{"formula": "unsupported (101) thin film of I41/amd anatase TiO2 with a thickness of 6 metal-atom layers", "case": "2×1 cell, bare, doped with 1 Ba for Ti and 1 O vacancy per 39 Å² cell, dopants in the second cation layer", "xc": "r²SCAN on r²SCAN+rVV10 geometries", "remark": "the same calculation in r2SCAN+rVV10 missed its lab check", "segregation energy of Ba from the film's middle, negative if favorable [eV per Ba]": -0.584}
{"formula": "vacuum-separated ZrO2 (001) slab containing 6 cation layers and constructed from the monoclinic structure (space group P21/c)", "case": "2×1 cell, bare, doped with 1 Ba for Zr and 1 O vacancy per 54 Å² cell, dopants in the outermost cation layer", "xc": "one-shot HSE06 on r²SCAN+rVV10 orbitals and geometries", "remark": "the same calculation in r2SCAN+rVV10 missed its lab check; the doped film is only metastable with the dopants in the middle", "segregation energy of Ba from the film's middle, negative if favorable [eV per Ba]": -2.901}